Simulation summary

harmonic transition-state theory on r2SCAN+rVV10//rev-vdW-DF2 gives the decomposition of surface-bound CH2OH to surface-bound CHOH and hydrogen adatom on Ru(10-11) (remark: the same calculation in rev-vdW-DF2 missed its lab check on barriers) a log10(kf/s⁻¹) at 200 °C of 10.5, a log10(kf/s⁻¹) at 300 °C of 11.0, a log10(kf/s⁻¹) at 400 °C of 11.3 and a common logarithm of the rate constant of the back reaction in s⁻¹ per site, at 300 °C and unit coverages of 6.8.
harmonic transition-state theory on optB88-vdW//rev-vdW-DF2 gives Mo(CH2CHCH2)(CO)2* → Mo(CH2CHCH2)(CO)* + CO* on Mo(110) (remark: the same calculation in rev-vdW-DF2 missed its lab check on barriers) a log10(kf/s⁻¹) at 200 °C of 11.1, a log10(kf/s⁻¹) at 300 °C of 11.6, a log10(kf/s⁻¹) at 400 °C of 11.9 and a common logarithm of the rate constant of the back reaction in s⁻¹ per site, at 300 °C and unit coverages of 10.8.
harmonic transition-state theory on optB88-vdW//rev-vdW-DF2 predicts that the reaction Rh(Cp)* → Rh(cyclo[CCHCHCHCH])* + H* on Rh(111) (remark: the same calculation in rev-vdW-DF2 missed its lab check on barriers) has a log10(kf/s⁻¹) at 200 °C of 1.2, a log10(kf/s⁻¹) at 300 °C of 3.2, a log10(kf/s⁻¹) at 400 °C of 4.7 and a common logarithm of the rate constant of the back reaction in s⁻¹ per site, at 300 °C and unit coverages of 3.9.
harmonic transition-state theory on optB88-vdW//rev-vdW-DF2 predicts that the reaction C2H4* + O* → CH2CH* + OH* on the Ir(211) surface (remark: the same calculation in rev-vdW-DF2 missed its lab check on barriers) has a base-10 logarithm of the per-site forward rate constant in s⁻¹ at 200 °C and unit coverages of -4.6, a base-10 logarithm of the per-site forward rate constant in s⁻¹ at 300 °C and unit coverages of -1.5, a base-10 logarithm of the per-site forward rate constant in s⁻¹ at 400 °C and unit coverages of 0.7 and a common logarithm of the rate constant of the back reaction in s⁻¹ per site, at 300 °C and unit coverages of -1.8.